First-principles data

[HSE06] GeP, two-dimensional (2D) nanosheet: electron affinity = 4.11 eV
[PBEsol] Cu₂HgSnS₄ [Pmn2₁, no. 31], (1 1 0)-oriented surface, 10.1 Å film: ionization potential = 4.91 eV
[r2SCAN+D3(BJ)] Mo2S3Te [P2/m]: hole mass (harmonic mean over directions) = 0.936 m_e
[r²SCAN] Ba₂InO₃Cl [P4/nmm, no. 129], (1 0 0)-oriented surface, 6.3 Å film: surface energy = 0.82 J/m2
[HSE06] Zr₂ZnIn, (100) surface slab, about 11 Å thick ({110} on the underlying tetragonal axes), with Sn for the outermost In: calculated band gap = 0.00 eV
[r²SCAN] AgCd₂GaS₄ [I-42m, no. 121], mercury substitutional on cadmium, 1 in 8: lattice constant a = 5.830 Å, lattice constant c = 11.05 Å, mean distance from the doped site to its 4 nearest neighbours = 2.562 Å, change in volume per atom = 0.152 %
[r²SCAN] Hg3Te2Se [Pm]: volume = 33.6 Å³/atom
[r²SCAN] CoAuIn [Imma, no. 74]: density of states within about 0.4 eV of the Fermi level = 0.535 states/eV per atom, spin polarisation near the Fermi level = -39.02 %, largest spin moment on one atom = 1.652 μB